DFT results

Within ωB97M-V//ωB97X-D3(BJ), the gas-phase dissociation GaCpCl2⁻ (rearranged) → GaCl2 + Cp⁻ (remark: not checked against measurements) is found to have a fragmentation energy at 0 K of 2.28 eV.
the gas-phase dissociation 1,4-C6H4F2⁺ → C6H4F⁺ (SMILES Fc1cc[c]cc1) + F (parent molecule: 1,4-difluorobenzene) was studied in ωB97M-V//ωB97X-D3(BJ) (remark: not checked against measurements), where its fragmentation energy at 0 K equals 4.99 eV.
the gas-phase dissociation TaO(OMe)2⁺ → Ta(OMe)2⁺ + O was studied in ωB97M-V//ωB97X-D3(BJ) (remark: not checked against measurements; a ground state's spin is unsure), where its fragmentation energy at 0 K equals 6.95 eV.
Within ωB97M-V//ωB97X-D3(BJ), the gas-phase reaction MoBr2(CO)3⁻ → MoBr(CO)3 + Br⁻ (remark: not checked against measurements) is found to have a fragmentation energy at 0 K of 2.46 eV.
the gas-phase dissociation SiCl(OMe)2⁻ → SiCl(OMe) + OCH3⁻ was studied in ωB97M-V//ωB97X-D3(BJ) (remark: not checked against measurements), where its fragmentation energy at 0 K equals 3.36 eV.
Within ωB97M-V//ωB97X-D3(BJ), the gas-phase dissociation CoH(chd)⁺ (rearranged) → Co(chd)⁺ + H (chd: 1,3-cyclohexadiene) (remark: not checked against measurements; spin-contaminated) is found to have a fragmentation energy at 0 K of 2.08 eV.
Within ωB97M-V//ωB97X-D3(BJ), the gas-phase dissociation MoO2FCl⁻ → MoOFCl + O⁻ (remark: not checked against measurements; unsure, as CCSD(T) disagrees) is found to have a fragmentation energy at 0 K of 6.91 eV.
the gas-phase dissociation HfF4(NHMe2)⁻ → HfF3(NHMe2) + F⁻ was studied in ωB97M-V//ωB97X-D3(BJ) (remark: not checked against measurements; the ion is at best metastable; a dipole-bound anion wouldn't show in this basis), where its fragmentation energy at 0 K equals 3.36 eV.
Within ωB97M-V//ωB97X-D3(BJ), the gas-phase dissociation IrH(chd)⁻ → Ir(chd) + H⁻ (chd: 1,3-cyclohexadiene) (remark: not checked against measurements) is found to have a fragmentation energy at 0 K of 3.66 eV.
the gas-phase dissociation HfH(vinyl)3⁻ (rearranged) → HfH(vinyl)2 + C2H3⁻ was studied in ωB97M-V//ωB97X-D3(BJ) (remark: not checked against measurements), where its fragmentation energy at 0 K equals 3.33 eV.
the gas-phase dissociation B(SiCl3)Cl2⁻ → B(SiCl3)Cl + Cl⁻ was studied in ωB97M-V//ωB97X-D3(BJ) (remark: not checked against measurements), where its fragmentation energy at 0 K equals 3.11 eV.
Within ωB97M-V//ωB97X-D3(BJ), the gas-phase dissociation TaCl4(dmp)⁺ → TaCl4 + dmp⁺ (rearranged) (dmp: 3-dimethylaminopropyl) (remark: not checked against measurements; the ion is at best metastable) is found to have a fragmentation energy at 0 K of -0.12 eV.
the gas-phase release of a singly charged chlorine cation from Si(SiCl3)Cl⁺ to form Si(SiCl3) was studied in ωB97M-V//ωB97X-D3(BJ) (remark: not checked against measurements), where its fragmentation energy at 0 K equals 8.77 eV.
Within ωB97M-V//ωB97X-D3(BJ), the gas-phase dissociation Si(CH2tBu)Cl3⁺ → Si(CH2tBu)Cl2⁺ + Cl (remark: not checked against measurements) is found to have a fragmentation energy at 0 K of 1.75 eV.
the gas-phase reaction SbOBr3⁻ → SbOBr2 + Br⁻ was studied in ωB97M-V//ωB97X-D3(BJ) (remark: not checked against measurements), where its fragmentation energy at 0 K equals 1.99 eV.
Within ωB97M-V//ωB97X-D3(BJ), anion dissociation (WO2⁻ → WO⁻ + O, gas phase) (remark: not checked against measurements) is found to have a fragmentation energy at 0 K of 7.75 eV.
Within ωB97M-V//ωB97X-D3(BJ), the gas-phase dissociation SeH(OMe)⁻ → Se(OMe)⁻ + H (remark: not checked against measurements) is found to have a fragmentation energy at 0 K of 1.66 eV.
the gas-phase dissociation CH2ClI⁺ → CH2I⁺ + Cl was studied in ωB97M-V//ωB97X-D3(BJ) (remark: not checked against measurements), where its fragmentation energy at 0 K equals 2.08 eV.
the gas-phase reaction InBr3(C2H4)⁻ → InBr2(C2H4) + Br⁻ was studied in ωB97M-V//ωB97X-D3(BJ) (remark: not checked against measurements), where its fragmentation energy at 0 K equals 2.02 eV.
anion dissociation (RuF(CO)3⁻ → Ru(CO)3⁻ + F, gas phase) was studied in ωB97M-V//ωB97X-D3(BJ) (remark: not checked against measurements; unsure, as CCSD(T) disagrees), where its fragmentation energy at 0 K equals 5.20 eV.
the gas-phase dissociation W(NtBu)2(NMe2)2⁻ → W(NtBu)2(NMe2) + NMe2⁻ was studied in ωB97M-V//ωB97X-D3(BJ) (remark: not checked against measurements), where its fragmentation energy at 0 K equals 3.32 eV.
Within ωB97M-V//ωB97X-D3(BJ), the gas-phase dissociation SiMe(OMe)2⁻ → SiMe(OMe)⁻ + OCH3 (remark: not checked against measurements) is found to have a fragmentation energy at 0 K of 4.38 eV.
the gas-phase dissociation TiCl(OEt)⁻ → Ti(OEt) + Cl⁻ was studied in ωB97M-V//ωB97X-D3(BJ) (remark: not checked against measurements; a ground state's spin is unsure), where its fragmentation energy at 0 K equals 2.66 eV.
anion dissociation (BOCl⁻ → BCl⁻ + O, gas phase) was studied in ωB97M-V//ωB97X-D3(BJ) (remark: not checked against measurements), where its fragmentation energy at 0 K equals 8.43 eV.